Computed values

cubic MgLu3O (Pm-3m, No. 221); r²SCAN; K_0 80 GPa
tetragonal WIr4Al3 (P4/mmm, No. 123); r²SCAN; mass per unit volume 15.61 g/cm3; average nearest-neighbor distance ⟨d_NN⟩ 2.595 Å; cell length a 2.902 Å; c lattice constant 13.05 Å; ⟨d_NN⟩ (Ir site, 12-fold coordination) 2.717 Å
K3LuBr6 (C2/m); rev-vdW-DF2; calculated energy band gap 4.17 eV
Al5PAsSb3 (R3m); HSE12+SOC; volume 26.0 Å³ per atom